Computed values

- K2 O3 Zr1 (Pnma, no. 62), free carriers (electrons): r2SCAN + spin-orbit coupling thermopower at 600 K for a doping level of 1e+18 cm⁻³ -505 uV/K, thermopower at 600 K for a doping level of 1e+19 cm⁻³ -309 uV/K, thermopower at 600 K for a doping level of 1e+20 cm⁻³ -133 uV/K, thermopower at 600 K for a doping level of 1e+21 cm⁻³ -43 uV/K
- F1 O7 Ta3 (Cmmm, no. 65): r²SCAN (remark: has imaginary modes) high-frequency dielectric constant 5.09, refractive index n 2.26, Δn 0.411, optical reflectivity at photon energies below E_g 0.149, electronic polarizability volume 18.3 Å³ per formula unit, max. polar LO freq. 963 cm-1
- CaCuBi (P63/mmc), holes: r2SCAN + spin-orbit coupling (remark: The undoped crystal's own electrons and holes change the coefficient by 10 μV/K or more up to 10²⁰ per cm³ at 300 K, up to 10²⁰ at 600 K and up to 10²⁰ at 900 K, and the second set's often at heavier doping and lower temperature too. Those values, of which some even have their sign reversed, hang on the overlap, and on giving electrons and holes the same relaxation time. r2SCAN can close a real gap) thermopower at 600 K for a doping level of 1e+18 cm⁻³ -51 uV/K, thermopower at 600 K for a doping level of 1e+19 cm⁻³ -48 uV/K, thermopower at 600 K for a doping level of 1e+20 cm⁻³ -14 uV/K
- SmPd2Ga2 (I4/mmm): r²SCAN intraband plasma frequency Ω_p 5.5 eV, RMS Fermi speed 0.58 ×10⁶ m/s, spin-summed Fermi-level DOS 0.64 per eV per atom, total e–ph coupling constant 0.58, electron–phonon transport coupling constant λ_tr 0.62, phonon energy ħω where cumulative λ_tr(ω) reaches λ_tr/2 9.9 meV
- ordered Cd0.5Zn0.5Te0.75Se0.25 (C2, no. 5), p-type carriers: HSE06 + spin-orbit coupling thermopower at 600 K for a doping level of 1e+18 cm⁻³ 556 uV/K, thermopower at 600 K for a doping level of 1e+19 cm⁻³ 361 uV/K, thermopower at 600 K for a doping level of 1e+20 cm⁻³ 183 uV/K, thermopower at 600 K for a doping level of 1e+21 cm⁻³ 64 uV/K
- Zr3As (P42/n): GGA-PBEsol electrical resistivity along the a axis at 300 K 250 μΩ·cm, resistivity ρ_c at T = 300 K 200 μΩ·cm
- Ca2 In2 O5 (Ima2, no. 46): r²SCAN max. polar LO freq. 670 cm-1
- Ag3 F8 Ru1 (C222, no. 21): r²SCAN wavenumber shift per unit pressure of the highest-lying mode 8.5 cm-1/GPa, Grüneisen constant of the highest-frequency vibration 0.21, B_0 15 GPa
- Gd1 O4 Ru1 (P-1, no. 2), at 300 K: r²SCAN 50% thermal conductivity accumulation frequency at 100 nm grain size 70 cm-1, 90% thermal conductivity accumulation frequency at 100 nm grain size 238 cm-1
- Sb3 Si1 Zr5 (P6_3/mcm, no. 193): r²SCAN maximum phonon energy 46 meV
- ordered Cu3Ta0.5Nb0.5S4 (P-4m2, no. 115): r²SCAN (remark: signs depend on the cell's orientation) 51 component of the linear electro-optic tensor r 0.70 pm/V, 13 component of the linear electro-optic tensor r 0.69 pm/V
- Hf1 Mn1 O3 (R-3, no. 148): r2SCAN+U and HSE06 high-frequency dielectric constant 4.05, lattice contribution to the static dielectric constant 12.5, refractive index n 2.01, Δn 0.088, optical reflectivity at photon energies below E_g 0.113, electronic polarizability volume 7.34 Å³ per formula unit
- Ca3Sb2Te2S4 (R-3m): r2SCAN+rVV10 and r2SCAN electron Fröhlich parameter α_e 0.981, electron polaron binding energy 25 meV, electron polaron mass 0.29 m_e, Fröhlich α (holes) 1.87, E_bind of the hole polaron 47 meV, polaron effective mass m_p* (holes) 1.4 m_e
- C8H12FeK2N12 (R-3, no. 148): HSE high-frequency dielectric constant 2.48, refractive index n 1.57, Δn 0.096, optical reflectivity at photon energies below E_g 0.050, electronic polarizability volume 32.5 Å³ per formula unit
- Hf1 Nb1 O4 (I4_1md, no. 109): PBEsol+U (remark: signs depend on the cell's orientation) piezoelectric strain coefficient d15 1.4 pC/N, piezoelectric strain coefficient d31 0.4 pC/N, piezoelectric strain coefficient d33 0.0 pC/N
- Ag4 O5 Te1 (I4/m, no. 87): r²SCAN average on-site force constant of Ag 66 N/m, average on-site force constant of Te 590 N/m, average on-site force constant of O 174 N/m
- Al1 Cu1 S1 Se1 (Cc, no. 9), at 600 K: r²SCAN 50% thermal conductivity accumulation frequency at 100 nm grain size 43 cm-1, 90% thermal conductivity accumulation frequency at 100 nm grain size 116 cm-1
- ordered Mg0.75Zn0.25O (P-43m, no. 215): r²SCAN maximum longitudinal piezoelectric coefficient e_33* 0.89 C/m2, maximum longitudinal piezoelectric coefficient d_33* 5.5 pC/N, maximum shear piezoelectric response d_shear 9.5 pC/N, magnitude of the hydrostatic piezoelectric coefficient d_h 0.0 pC/N, largest longitudinal piezoelectric voltage constant 87.1 mV m/N, largest squared thickness coupling factor 5.6 %
- Ge1 Ir1 Te1 (P2_1/c, no. 14), at 300 K: r²SCAN phononic part of the thermal conductivity 19 W/(m·K), isotopically pure lattice thermal conductivity 20 W/(m·K), lattice thermal conductivity κ_L for 100 nm grains 9.3 W/(m·K), lattice heat diffusivity 9.7 mm²/s, isochoric heat capacity Cv 1.93 MJ/(m³ K), heat-capacity-weighted anharmonic phonon linewidth as a percentage of frequency 0.29
- Lu4Hf3O12 (P-1): r²SCAN RMS atomic displacement (O, a axis, 298 K) 0.073 Å, rms displacement of O along the b axis at 298 K 0.073 Å, rms displacement of O along c at 298 K 0.079 Å
- B1 CdO: HSE06 + spin-orbit coupling Seebeck coefficient α at 600 K without doping -394 uV/K, Seebeck coefficient α at 900 K without doping -227 uV/K
- ordered Rb0.5Na0.5NH2 (Pnma, no. 62): r2SCAN+rVV10 (remark: without LO-TO splitting) highest optical phonon frequency at Γ 3409 cm-1
- Ga2 Se4 Te1 (I4/m, no. 87), free carriers (electrons): r2SCAN + spin-orbit coupling peak thermoelectric power factor per relaxation time at 300 K for a thermopower magnitude of 100 μV/K or more 18 ×10¹⁰ W/(m K² s)
- SrCuCoF6 (C2): r2SCAN+U and HSE06 (remark: signs depend on the cell's orientation) piezoelectric strain coefficient d14 -2.0 pC/N, piezoelectric strain coefficient d16 -14.3 pC/N, piezoelectric strain coefficient d21 1.8 pC/N, piezoelectric strain coefficient d22 -5.7 pC/N, piezoelectric strain coefficient d23 1.7 pC/N, piezoelectric strain coefficient d25 -3.9 pC/N